DFT results

With PBEsol, we obtain for a two-dimensional (2D) nanosheet of GeBiSbTe4 (+3.6% biaxial strain in its plane) a strain energy per atom of 17.70 meV atom⁻¹ and a mean in-plane stress (σxx + σyy)/2 (negative in compression) of 3.412 N/m.
Calculations on Sn4Se3Te in Cmmm (+2.4% biaxial strain in the (010) plane) with PBEsol yield a strain energy per atom of 13.44 meV atom⁻¹ and a direction-averaged in-plane stress σip (positive for tension) of 3.086 GPa.
With PET-MAD-S 1.6 (machine-learned potential), we obtain for GaMo2C MAX phase (+1.5% uniaxial strain along [11-20], other dimensions held) a strain energy per atom of 2.319 meV atom⁻¹ and an axial stress under uniaxial loading (tensile positive) of 3.754 GPa.
Calculations on PbGe2Si5 in Pmm2 (+1.2% uniaxial strain along [001]) with PET-OMAD-S (machine-learned potential) yield a strain energy per atom of 0.692 meV atom⁻¹ and an axial stress under uniaxial loading (tensile positive) of 0.853 GPa.
Calculations on ZnTe in P6_422 (-3% biaxial strain in the (10-10) plane) with bond-order (force field) yield a strain energy per atom of 15.38 meV atom⁻¹ and a direction-averaged in-plane stress σip (positive for tension) of -3.441 GPa.
Calculations on InGeP in P3m1 (-1.5% biaxial strain in the (0001) plane) with PET-OMat-S (machine-learned potential) yield a strain energy per atom of 4.741 meV atom⁻¹ and a direction-averaged in-plane stress σip (positive for tension) of -2.009 GPa.
With PET-MAD-S 1.6+D3(BJ) (machine-learned potential), we obtain for Al2GaSc3N6 in Cm (-0.8% uniaxial strain along [001]) a strain energy per atom of 0.653 meV atom⁻¹ and an axial stress under uniaxial loading (tensile positive) of -2.143 GPa.
Calculations on CuCs2BrCl6 in I4/mmm (+3% shear strain between [001] and [100]) with PET-OMAD-S (machine-learned potential) yield a strain energy per atom of 0.261 meV atom⁻¹ and a shear stress σs of 0.089 GPa.
With MACE-MPA-0 (machine-learned potential), we obtain for ZnCdO2 in P3m1 (-0.5% uniaxial strain along [1-100]) a strain energy per atom of 0.089 meV atom⁻¹ and an axial stress under uniaxial loading (tensile positive) of -0.399 GPa.
With SevenNet-0 (machine-learned potential), we obtain for RhYH6 in R-3m (-2% uniaxial strain along [0001]) a strain energy per atom of 1.141 meV atom⁻¹ and an axial stress under uniaxial loading (tensile positive) of -2.086 GPa.
Calculations on V3B4 in Immm (+3% uniaxial strain along [001], other dimensions held) with r²SCAN (remark: doubtful) yield a strain energy per atom of 14.93 meV atom⁻¹.
With PET-OMAD-S (machine-learned potential), we obtain for TaMo3 in Immm (+2% uniaxial strain along [001], other dimensions held) a strain energy per atom of 6.575 meV atom⁻¹ and an axial stress under uniaxial loading (tensile positive) of 6.566 GPa.
Calculations on FeWB2 in Pnma (+2% uniaxial strain along [001], other dimensions held) with PET-OMat-S (machine-learned potential) yield a strain energy per atom of 5.027 meV atom⁻¹ and an axial stress under uniaxial loading (tensile positive) of 7.874 GPa.
Calculations on Al3Co4Ge in Pmmm (-1% uniaxial strain along [001]) with PBEsol yield a strain energy per atom of 1.043 meV atom⁻¹ and an axial stress under uniaxial loading (tensile positive) of -2.674 GPa.
Calculations on SnInMgSb in P4mm (+1.5% uniaxial strain along [001], other dimensions held) with PBEsol yield a strain energy per atom of 0.553 meV atom⁻¹ and an axial stress under uniaxial loading (tensile positive) of 0.861 GPa.
Calculations on alpha-Bi2O3 in P21/c (+4.5% biaxial strain in the (001) plane, other dimensions held) with SevenNet-l3i5 (machine-learned potential) yield a strain energy per atom of 18.15 meV atom⁻¹ and a direction-averaged in-plane stress σip (positive for tension) of 3.142 GPa.